Calculated properties

Formula & Case & Method & Remark & Energy relative to the wurtzite phase [meV per formula unit] \\
\hline
Cd-doped layered hexagonal ZnO (8.33% of cation sites, layers held flat) & stress-free, one quasi-random Zn44Cd4O48 cell & r²SCAN+rVV10 & not checked against measurements & 103.7 \\
layered hexagonal (held flat) Al0.83Sc0.17N with compensating vacancies on 4.17% of the cation sites and compensating vacancies on 4.17% of the N sites & stress-free, one quasi-random Al38Sc8N46 cell & PBEsol & not checked against measurements & 48.8 \\
rock salt-type GaN:Sc (25% of cations) & stress-free, one quasi-random Ga36Sc12N48 cell & HSE06 on r²SCAN+rVV10 geometries & the same calculation in r2SCAN+rVV10 missed its lab check & 545.8 \\
cubic zinc-blende Ga$_{0.75}$Sc$_{0.25}$N with 8.33% of the cations substituted by Y & stress-free, one quasi-random Ga32Sc12Y4N48 cell & HSE06 on r²SCAN+rVV10 geometries & not checked against measurements & 74.7 \\
B1-phase AlN with Ca occupying 4.17% and Hf occupying 4.17% of cation sites & stress-free, one quasi-random Al44Ca2Hf2N48 cell & PBEsol & the same calculation in r2SCAN+rVV10 missed its lab check & 201.0 \\
B1-phase AlN with Mg occupying 12.5% and Sn occupying 12.5% of cation sites & stress-free, one quasi-random Al36Mg6Sn6N48 cell & r²SCAN & the same calculation in r2SCAN+rVV10 missed its lab check & 331.4 \\
sphalerite-structure AlN:(Ca,Si) with 4.17 at.% Ca and 4.17 at.% Si relative to all cations & stress-free, one quasi-random Al44Ca2Si2N48 cell & r²SCAN+rVV10 & not checked against measurements & 63.5 \\
zinc blende GaN with Sb on 4.17% of the cation sites & stress-free, one quasi-random Ga46Sb2N48 cell & HSE06 on r²SCAN+rVV10 geometries & not checked against measurements & 26.1 \\
zinc blende AlN with Zn on 16.7% of the cation sites and Zr on 16.7% of the cation sites & stress-free, one quasi-random Al32Zn8Zr8N48 cell & LDA & not checked against measurements & 34.4 \\
sphalerite-structure AlN:(Mg,V) with 16.7 at.% Mg and 8.33 at.% V relative to all cations & stress-free, one quasi-random Al36Mg8V4N48 cell & HSE06 on r²SCAN+rVV10 geometries & not checked against measurements; a structure has almost no gap, so the k-mesh may be too coarse & 113.7 \\
zinc blende GaN with Ca on 33.3% of the cation sites and Ta on 16.7% of the cation sites & stress-free, one quasi-random Ga24Ca16Ta8N48 cell & HSE06 on r²SCAN+rVV10 geometries & not checked against measurements & 52.8 \\
cubic zinc-blende Al$_{0.67}$Sc$_{0.33}$N with 25% of the cations substituted by Ga & stress-free, one quasi-random Al20Sc16Ga12N48 cell & PBEsol & not checked against measurements & 79.8 \\